Computed values

Lu₄SnC₂Sb [P-6m2]
functional: HSE06
remark: without LO-TO splitting
highest zone-center phonon frequency: 523 cm-1

In2Al3P2Sb3 [R3m]
functional: PET-OMat-S (machine-learned potential)
remark: without LO-TO splitting
highest zone-center phonon frequency: 409 cm-1

CsBaSb [P4/nmm]
functional: PBEsol
remark: without LO-TO splitting
highest zone-center phonon frequency: 100 cm-1

Co₂Zn₂Si [P-3m1]
functional: HSE06
remark: without LO-TO splitting
highest zone-center phonon frequency: 393 cm-1

ordered LaIn₀.₇₅Ga₀.₂₅ [R-3m]
functional: HSE06
remark: without LO-TO splitting
highest zone-center phonon frequency: 135 cm-1

LiAg3 [Pm-3m], on the lattice of PtAg3
functional: PET-MAD-S 1.6 (machine-learned potential)
remark: without LO-TO splitting
highest zone-center phonon frequency: 293 cm-1

BaAlZn₂Ga₂ [P-3m1]
functional: HSE06
remark: without LO-TO splitting
highest zone-center phonon frequency: 188 cm-1

Ti₂Fe₃P₂ [R3m]
functional: HSE06
remark: without LO-TO splitting
highest zone-center phonon frequency: 401 cm-1

V₅Pd [Cmmm], under uniaxial strain of -1.5% in the [001] direction
functional: PBEsol
remark: without LO-TO splitting
highest zone-center phonon frequency: 293 cm-1

InAl₆Sb₃As₄ [C2/m]
functional: PET-MAD-S 1.6 (machine-learned potential)
remark: without LO-TO splitting
highest zone-center phonon frequency: 264 cm-1

HfV₃C₄ [Pmm2]
functional: HSE06
remark: without LO-TO splitting
highest zone-center phonon frequency: 736 cm-1

Sr₂CN₂F₂ [P-3m1]
functional: SevenNet-l3i5 (machine-learned potential)
remark: without LO-TO splitting
highest zone-center phonon frequency: 2135 cm-1